Calculated properties

TaNb2N3 (P-6m2); LDA; lattice constant a 2.918 Å; lattice constant c 8.542 Å
Mo2SSe2Te (P21/m); PBE+D3(BJ); lattice constant a 5.694 Å; lattice constant b 3.304 Å; lattice constant c 13.22 Å
Hf3Ge2 (P4/mbm); r²SCAN; lattice constant a 7.116 Å; lattice constant c 3.702 Å; vs experiment: a = 7.06, c = 3.72 Å (U3Si2 type)
Ti2WMoSi4 (Pmm2), V substituting for Ti (next to 4 Mo, 6 Si and 2 Ti), 1 in 8; GGA-PBEsol; lattice constant a 3.032 Å; lattice constant b 7.970 Å; lattice constant c 4.711 Å; mean distance from the doped site to its 12 nearest neighbours 2.713 Å; change in volume per atom -0.639 %
SrRuO3 (Cmcm); LDA; lattice constant a 3.187 Å; lattice constant b 9.882 Å; lattice constant c 7.342 Å
ZrBr3 (P63/mcm), titanium at the zirconium position, 1/6 substitution; PBE+D3(BJ); lattice constant a 6.707 Å; lattice constant c 6.162 Å; mean distance from the doped site to its 6 nearest neighbours 2.620 Å; change in volume per atom -0.952 %
β-Si3N4 (P63/m), O substituting for N (site 2 of 2), 1 in 16; GGA-PBE; lattice constant a 7.689 Å; lattice constant c 2.937 Å; mean distance from the doped site to its 3 nearest neighbours 1.825 Å; change in volume per atom 1.109 %
CdHgSSe (P3m1); GGA-PBE; lattice constant a 4.307 Å; lattice constant c 7.047 Å; density 6.220 g/cm³; mean distance to the nearest neighbour 2.617 Å; shortest distance between two atoms 2.596 Å
cubic double perovskite Ba2CaOsO6, strontium at the barium position, 1/8 substitution; GGA-PBEsol (remark: not the ground state); lattice constant a 8.307 Å; mean distance from the doped site to its 12 nearest neighbours 2.915 Å; change in volume per atom -0.529 %
WMoS2Se2 (Cm); PBE+D3(BJ); lattice constant a 12.62 Å; lattice constant b 3.222 Å; lattice constant c 5.573 Å; density 7.449 g/cm³; mean distance to the nearest neighbour 2.442 Å; β of the conventional cell 99.26 °
Ti2Ag (I4/mmm), magnesium at the silver position, 1/9 substitution; LDA; lattice constant a 2.809 Å; lattice constant c 12.22 Å; mean distance from the doped site to its 12 nearest neighbours 2.881 Å; change in volume per atom 0.523 %
V5B2Si (Fmmm), oxygen at the boron position, 1/8 substitution; r²SCAN; lattice constant a 8.201 Å; lattice constant b 8.097 Å; lattice constant c 10.62 Å; mean distance from the doped site to its nearest neighbour 2.112 Å; change in volume per atom -0.620 %
Hf2TiN3 (Immm); GGA-PBEsol; lattice constant a 3.125 Å; lattice constant b 4.412 Å; lattice constant c 9.353 Å; density 11.51 g/cm³; mean distance to the nearest neighbour 2.193 Å; shortest distance between two atoms 2.192 Å
GeSi3 (Cmcm); GGA-PBEsol; lattice constant a 7.776 Å; lattice constant b 10.98 Å; lattice constant c 3.892 Å
ZrSiO4 (Imm2), Sb substituting for Zr, under -1.5% of biaxial strain in the (110) plane (on the ordered crystal's own axes), 12.5% Sb; GGA-PBEsol; lattice constant a 5.742 Å; lattice constant b 5.897 Å; lattice constant c 8.120 Å; mean distance from the doped site to its 4 nearest neighbours 1.978 Å; change in volume per atom -0.823 %
CuAl3 (P4/mmm); r²SCAN; lattice constant a 2.773 Å; lattice constant c 7.585 Å